Relaxed structures from a DFT study of the aqueous cleavage of the Ga-O bond of Ga(OH)2(H2O)-OSn(OH)3 (a cluster model of an oxide of In, Ga, Zn or Sn, such as IGZO or ITO) by H2O2 (keeping its O-O bond); 3 further explicit waters

They can include metastable forms and fragments. Learned potentials proposed many of the starting structures.

The products' complex (1 Ga, 15 H, 12 O and 1 Sn atoms, singlet), relaxed in B3LYP-D4 in a continuum of water:
29
pbc="F F F"
O -1.049 -1.791 -0.718
Sn -0.124 -1.591 1.067
O 0.491 -1.091 2.919
O 0.461 -3.528 1.053
O 1.679 -0.851 0.142
Ga 0.268 1.829 -2.08
O 1.014 3.037 -0.883
O -0.096 2.43 -3.782
O 1.45 0.377 -2.019
O -1.403 1.308 -1.33
O -1.945 0.236 -2.157
O -2.137 -2.08 1.961
O -0.906 0.405 1.051
O 0.902 2.184 1.64
H -0.775 -2.604 -1.171
H 0.979 -1.824 3.327
H 0.952 -3.756 1.858
H 0.652 3.929 -0.99
H 0.715 2.665 -4.257
H 1.284 -0.266 -2.725
H 1.572 -0.328 -0.772
H -2.113 -2.373 2.889
H -1.617 -0.578 -1.673
H -2.643 -2.757 1.477
H 2.211 -0.291 0.732
H -0.229 1.085 1.379
H -1.166 0.737 0.125
H 0.608 2.906 2.215
H 0.964 2.578 0.722

The reactants' complex (1 Ga, 15 H, 12 O and 1 Sn atoms, singlet), relaxed in B3LYP-D4 in a continuum of water:
29
pbc="F F F"
O 1.617 -3.149 -0.172
Sn 0.473 -1.566 -0.754
O -3.025 -0.381 0.227
O 0.031 -2.17 -2.647
O -0.634 0.281 -1.025
Ga -1.689 1.207 0.285
O -3.031 2.376 -0.166
O -0.211 2.698 0.238
O 0.801 -0.88 1.338
O 2.594 1.202 1.391
O 2.306 1.763 0.098
O -1.329 -2.292 -0.075
O 2.07 -0.365 -1.293
O -1.153 0.695 2.001
H 1.663 -3.799 -0.891
H -3.625 -0.352 -0.535
H 0.699 -1.836 -3.266
H 0.73 2.361 0.224
H -0.263 3.341 0.964
H 1.582 -0.282 1.41
H 0.029 -0.314 1.685
H -0.131 0.887 -1.591
H -2.686 3.267 -0.322
H -2.451 -1.218 0.115
H -1.214 -2.853 0.707
H 2.895 -0.875 -1.296
H 2.231 0.923 -0.497
H 3.567 1.138 1.396
H -1.849 0.194 2.452

An intermediate (1 Ga, 15 H, 12 O and 1 Sn atoms, singlet), relaxed in B3LYP-D4 in a continuum of water:
29
pbc="F F F"
O 0.296 -2.572 -0.441
Sn 1.334 -1.173 0.64
O 1.178 -2.234 2.366
O 1.428 0.019 -1.27
O -0.627 -0.294 0.951
Ga -1.407 1.301 0.249
O -2.759 2.164 1.129
O -2.7 0.315 -0.956
O 1.957 0.579 1.537
O 0.136 2.315 1.44
O 0.692 3.423 0.704
O -0.352 1.913 -1.173
O 3.189 -1.766 0.04
O -1.455 -1.593 -2.177
H 0.913 -3.196 -0.854
H 1.505 -1.714 3.116
H 0.759 0.778 -1.335
H 1.265 -0.547 -2.043
H 0.473 3.143 -0.224
H 0.935 1.648 1.518
H 2.803 0.884 1.173
H -1.289 -0.998 1.038
H -2.41 2.726 1.836
H -3.492 -0.029 -0.512
H -0.851 2.094 -1.983
H 3.555 -2.397 0.679
H -2.262 -0.469 -1.441
H -2.022 -2.324 -2.466
H -0.793 -1.996 -1.54
